crystal  system  theory  remark  minimum interatomic distance between Cl of the adsorbed molecule and H of the inhibitor layer [angstrom]  vertical position of the precursor's Hf atom relative to the topmost non-hydrogen atom of the unperturbed layer, positive above [angstrom]  total Bader charge of the adsorbed molecule [e]
pristine W(110)  HfCl4 adsorbed on a full inhibitor layer of (tert-butyl)(dimethylamino)dimethylsilane (bound by SiMe2(tBu)(NMe2) → SiC8H20N* + ½ H2; 2.0 per nm²), surface cell area 1.48 nm²  r²SCAN+rVV10  it binds more strongly between the inhibitors  2.91  1.3  -0.03